First-principles data

Crystal  Space group  Case  Method  Remark  Result
amorphous InGaZnO4 (cooled at 270 K/ps)  -  O atom (bonded to 2 In and 2 Zn; 3.00 Å from the defect) at an O vacancy holding one H (charge -1; as H on metal; the missing O was bonded to 1 In, 1 Ga and 1 Zn; nearest metals Zn at 1.5 Å, Ga at 2.0 Å, In at 2.8 Å, In at 3.2 Å and Ga at 3.3 Å)  DFT-r2SCAN  such values missed their lab check; a learned potential made the glass; it may ionize in a larger cell; metals trap two of the electrons, and in HSE06 such forms are almost never as stable as charge +1  ¹⁷O C_Q -2.32 MHz; quadrupolar asymmetry parameter ηQ 0.77
bare (0001) face of ruthenium  -  tetrakis(ethylmethylamido)hafnium adsorbed on a full inhibitor layer of (dimethylamino)trimethylsilane (bound by SiMe3(NMe2) → SiC5H14N* + ½ H2; 1.9 per nm²), 1.57 nm² of surface per supercell  r²SCAN+rVV10  -  minimum interatomic distance between H of the adsorbed molecule and C of the inhibitor layer 2.58 Å; z(Hf, precursor) − z(top heavy atom, undisturbed layer) 3.3 Å; Bader net charge of the adsorbate 0.00 e
gaseous CH2=C=O  -  name: ketene  binary-encounter-Bethe (BEB) theory on Hartree-Fock orbitals with an ωB97M-V threshold  -  total electron ionization (EI) cross-section maximum 5.21 Å²
Si(100)-(2×1):F with one F on each dimer atom  -  etch step (*Ge)2(*GeF)SiF + F(g) → (*Ge)2SiF2 + *GeF• (F• breaking the Si-Ge dimer bond, from the Si side; Ge in place of three of the site's Si neighbours), periodic surface cell, 1.18 nm² in area  HSE06-D3(BJ)//r²SCAN+rVV10 with a ωB97M-V cluster correction  not checked against measurements  reaction energy from the separated reactants to the product -4.36 eV
BaPtAs2  Cmcm  r2SCAN structure, axes c < a < b  DFT-PBEsol  -  ρλ along the a axis at constant λ 18.1 ×10⁻¹⁶ Ω m²; b-axis ρ₀λ figure of merit in the constant-mean-free-path approximation 50.2 ×10⁻¹⁶ Ω m²; (ρ₀λ)_c, constant mean free path 15.7 ×10⁻¹⁶ Ω m²; resistivity × mean free path (constant MFP, based on direction-averaged conductivity) 21.6 ×10⁻¹⁶ Ω m²
reaction of the OH⁻ anion with Sn(OH)3–OSn(OH)3 (model compound for SnO2) that cleaves the Sn–O linkage in water  -  1 further explicit water, etchant at 1 mol/L, hydrolysis  LC-ωPBE-D3(BJ)/SMD//B3LYP-D4  this method missed its lab check; includes the metal's uptake of water; the metal may hold too few waters; with so few waters the separated reactants lie too high, so the etchant seems too reactive; forms with a further bridge, which can be much lower, were left out  free energy of the pre-reaction complex with respect to the isolated reactants at 25 °C -130.7 kJ/mol; transition-state Gibbs energy with respect to the separated reactants (Sn–O scission, 25 °C) -85.0 kJ/mol; free energy of the product complex with respect to the isolated reactants at 25 °C -89.4 kJ/mol
a-Si3N4 with 4.3 NH2/nm² and 4.3 NH/nm²  -  reaction N-H* + Ru(EtCp)(dmpd) → N-Ru(dmpd)* + EtCpH (Ru(EtCp)(dmpd) = (2,4-dimethylpentadienyl)(ethylcyclopentadienyl)ruthenium) at a full inhibitor layer of butanal (bound by butanal → C4H8O*; 0.9 per nm²), at a gas pressure of 10 Pa, in a 1.16 nm² simulation cell  transition-state theory on HSE06-D3(BJ)//r²SCAN+rVV10  not checked against measurements; crowded by its periodic images; its edge-sharing tetrahedra may be unusually reactive; one patch of a glass that a learned potential made; the slab has a lower form; with estimated vibrations  log10 of the rate constant from the adsorbed state in s⁻¹ at 250 °C -8.8
intermediate of the gas-phase reaction Mo(MeCp)(CO)2(NO) + Si(NH2)4 → Mo(NH2)(CO)2(NO) + Si(NH2)3(cyclo[C(CH3)CHCHCHCH])  -  singlet, with both the old and the new bonds; second reactant: a molecular model of an amino group; surface modeled: silicon nitride  r²SCAN-D4//ωB97X-D3(BJ)  not checked against measurements  298 K enthalpy referenced to the isolated reactants 118.4 kJ/mol
m-hafnium oxide  -  H–H defect pair (H_i–H_i), spin magnetic moments of 1 and 0 μB in charge states -1 and -2, respectively, metastable in charge state -1  HISS + one-dimensional multiphonon theory with HSE06 coupling  one charge is never the lowest (negative U); it has rearranged away from the named sites; the pair isn't bound at some charges; depends on where the coupling is taken; such values missed their lab check badly, and real capture can be far faster  electron trapping cross-section at room temperature, direct multiphonon mechanism, trap charge -1 before capture 2.3e-21 cm²
HZO  No. 7  vacancy–N defect pair (VO–NO), polar orthorhombic phase, Hf and Zr in alternate (001) planes, charge -1, on the O site with 2 Hf at 2.12 to 2.24 Å and 2 Zr at 2.15 to 2.26 Å and the O site with 2 Hf at 2.13 to 2.25 Å and 2 Zr at 2.13 to 2.26 Å, atom: N with 2 Hf at 2.08 to 2.13 Å, 2 Zr at 2.11 to 2.23 Å and 3 O at 2.59 to 2.70 Å, part of the defect  r²SCAN ΔSCF  such values missed their lab check  N 1s core-level binding energy shift relative to substitutional N on the O site in charge state -1 0.10 eV; initial-state N 1s binding-energy shift with respect to the N_O defect with charge -1 0.17 eV; final-state component of the N 1s CLS (vs. N_O with q = -1) -0.07 eV
gas-phase reaction GeMe3(NHEt) → GeMe3(NH2) + C2H4  -  -  PBE0-D3(BJ)  -  size of the imaginary frequency along the reaction coordinate at the transition state 1062 cm-1; r‡(C···H), breaking 1.721 Å; r‡(N···C), breaking 1.553 Å; internuclear distance of the partially formed N-H bond in the activated complex 1.145 Å
rutile SnO2  P42/mnm  interstitial Al  DFT-r2SCAN  -  nearest-neighbour Al–O distance, charge state +3 1.80 Å
rock-salt magnesium oxide  -  vacancy on the Mg sublattice (VMg), charge 0, spin 1, about D4h symmetry, nucleus: Mg with 6 O at 2.01 to 2.23 Å, 2.23 Å from the atom with the most spin, mean of 2 alike  r²SCAN on HSE06 geometries  HSE06, which gave the structure, may spread the hole too far; the isotropic part lacks core polarization  A_iso(²⁵Mg) 2.18 MHz; anisotropic ²⁵Mg hyperfine coupling constant b (A∥ = a + 2b) -0.33 MHz
SiO2 with an underlying Si3N4 layer  -  N atom (bonded to 3 Si at 1.67 to 1.84 Å; 1.8 Å from the defect's centre; 1.8 Å into the amorphous Si3N4 from the interface) at a Si dangling bond (backed by two N and one O) (charge 0; spin moment 1 μB; 0.7 Å into the amorphous Si3N4 from the interface) in a stack  PBEsol ΔSCF on HSE06 geometries  atoms' shifts narrowly missed their lab check; one small model of the interface  N 1s ΔBE, initial-state part (with defect minus without, same atom) 0.09 eV; screening part of the defect-induced N 1s core-level shift (same atom, with vs. without the defect) -0.13 eV
amorphous carbon-doped silicon oxide (SiCOH) with a methyl/Si molar ratio of unity (represented by Si22C22O33H66)  -  reaction Si-O + HF → Si-F + H-O of one molecule with one Si-O bond, one bond selected for low ETS, r = 1.63 Å, θ(Si–O–Si) = 132°, nearest neighbors of attacked Si: 3 O and 1 C, of leaving O: 2 Si  transition-state theory on r²SCAN+rVV10  not checked against measurements; the glass is a bond-switching model; the highest of 2 saddles; a higher saddle may lie on the way; no tunnelling or back reaction  log10 of the pre-exponential factor in s⁻¹ at 25 °C, including the zero-point contribution 12.7; decadic logarithm of the rate coefficient in s⁻¹ for a molecule in the site neighbouring the bond at 400 °C 3.9; log10 per-bond rate (s⁻¹, equilibrated with 1 bar of gas, 400 °C) 1.1; log10 of the pre-exponential factor in s⁻¹ at 400 °C, including the zero-point contribution 12.2; decadic logarithm of the rate coefficient in s⁻¹ for a molecule in the site neighbouring the bond at 900 °C 7.2; log10 per-bond rate (s⁻¹, equilibrated with 1 bar of gas, 900 °C) 3.0
cleavage of chlorine from surface-bound RuCl2(CO)3, with RuCl(CO)3 and Cl both staying adsorbed, on RuAl(100) terminated by aluminum  -  -  harmonic transition-state theory on rev-vdW-DF2  this method missed its lab check on barriers; it probably has a faster way to split; no saddle, as the path falls straight to the products  log10(kf/s⁻¹) at 200 °C 10.8; log10(kf/s⁻¹) at 300 °C 11.1; log10(kf/s⁻¹) at 400 °C 11.3; log10 of the reverse rate constant in s⁻¹ at 300 °C, per site at unit coverages 4.7; log₁₀ of the surface reaction probability per collision from the gas phase at 300 °C 0.0
reaction of [TeO(OH)5]⁻ with C2H4O2 in water to give [TeO(C2H3O2)(OH)4]⁻ and H2O  -  ligand, in any protonation state: acetate  DLPNO-CCSD(T)/CBS//B3LYP-D4 plus ωB97M-V/SMD solvation with no outer waters  not checked against measurements, and ωB97M-V/SMD's mean absolute error on binding constants is 8.1 log units  logarithmic equilibrium constant log K at 25 °C -0.5
amorphous WO3 with 4.1 OH/nm² (model of the native oxide on W)  -  reaction C4H9S* + H2O → BuSH + OH* at a full inhibitor layer of butanethiol (bound by BuSH + OH* → C4H9S* + H2O; 4.1 per nm²), at a gas pressure of 10 Pa, in a 1.46 nm² simulation cell  transition-state theory on ωB97M-V//r²SCAN+rVV10  r2SCAN+rVV10 missed its lab check on layers' densities and losses; one patch of a glass that a learned potential made; with estimated vibrations  Ea,des of the gaseous product at 250 °C (Arrhenius) 0.45 eV; log10 k_des (k_des in s⁻¹) for the gaseous product at 250 °C 12.1
SiHClBr⁺ + I dissociation pathway of isolated SiHClBrI⁺  -  -  ωB97M-V//ωB97X-D3(BJ)  not checked against measurements  ΔE of dissociation at 0 K 0.98 eV
hydrolytic cleavage of the germanium–tin bond of the GeSn model compound GeF3-SnH3 by H2O in an aqueous medium  -  associative route in pure H₂O, 3 explicit waters in addition to the reactants  LC-ωPBE-D3(BJ)/SMD//B3LYP-D4  this method missed its lab check  overall free-energy barrier ΔG‡ (25 °C, largest climb from the reactants or any earlier minimum) 181.1 kJ/mol; common logarithm of the transition-state theory (TST) rate per bond per second in pure water at 25 °C -18.9
O(2×1)/Mo(110) with threefold-hollow adsorption at θ_O = 0.5  -  C atom (bonded to H and 2 C, and to 2 Mo of the surface) of intact adsorbed MgCp2, surface concentration Γ = 0.89 nm⁻²  r²SCAN+rVV10  partly dissociated, with a bond stretched by over 18%  C-H bond distance 1.10 Å; bonded C–C distance 1.46 Å; shortest C–Mo_surf bond distance 2.40 Å; distance from C to the farthest surface Mo atom bonded to it 2.53 Å; height h above the top non-H atom of the adsorbate-free slab 1.1 Å
gas-phase dissociation InMe2(NH3)⁺ → InMe(NH3) + CH3⁺  -  -  ωB97M-V//ωB97X-D3(BJ)  not checked against measurements  ΔE of dissociation at 0 K 6.01 eV
decomposition of surface-bound SiHF to surface-bound SiH and fluorine adatom on Rh(211)  -  -  rev-vdW-DF2  -  d(F–Si) at the transition state for the bond being cleaved 2.35 Å; imaginary frequency of the transition state (magnitude, rigid slab) 201 cm-1; net Bader charge of the adsorbate at the transition state 0.29 e; change in forward activation energy on including zero-point energy -0.01 eV
amorphous indium gallium oxide with an atomic In:Ga ratio of 1:2  -  Ga atom (bonded to 4 O; to 6 O without the defect; 2.32 Å from the defect) at an O vacancy (charge 0; the missing O was bonded to 4 Ga; nearest metals Ga at 1.8 Å, Ga at 2.1 Å, Ga at 2.3 Å, Ga at 2.3 Å and Ga at 3.2 Å)  DFT-r2SCAN  such values missed their lab check; a learned potential made the glass  ⁷¹Ga quadrupole coupling constant (C_Q) 27.9 MHz; quadrupolar asymmetry parameter ηQ 0.57